Calculated properties

When N on O's site next to N on O's site in monoclinic HfO2 (space group P21/c) (in its lowest form at each charge) is calculated with DD-r2SCAN (remark: not checked against measurements), the relaxation volume (charge +3, Fermi level at the valence band top) is 3.1 Å³ and the relaxation volume (charge +3, Fermi level at the conduction band bottom) is 6.8 Å³.

We ran DD-r2SCAN on the C-C pair (C<sub>Si</sub>–C<sub>i</sub>) in 4H-SiC (ground-state configuration in each charge state) (remark: not checked against measurements) and found that its relaxation volume (charge +2, Fermi level at the valence band top) is 0.4 Å³, its relaxation volume (charge +2, Fermi level at the conduction band bottom) is 1.4 Å³, its slope of the formation energy with tensile biaxial strain in the (001) plane (charge +2, Fermi level at the valence band top) is -79 meV/%, its slope of the formation energy with tensile strain under uniaxial stress along [100] (charge +2, Fermi level at the valence band top, minimum over orientations) is -108 meV/% and its slope of the formation energy with tensile strain under uniaxial stress along [100] (charge +2, Fermi level at the valence band top, maximum over orientations) is 122 meV/%.